DFT results

| formula | case | functional | length of the new Ga-P bond in the product [Å] | length of the new C-In bond in the product [Å] |
|---|---|---|---|---|
| clean (110) surface of InP | reaction Ga(C2H5)3(g) → Ga(C2H5)2* + C2H5* (dissociative adsorption; Ga(C2H5)2 goes to the P atom and C2H5 to the In atom) at two bonded surface atoms (bare In and bare P), 1.47 nm² supercell | r²SCAN+rVV10 | 2.33 | 2.19 |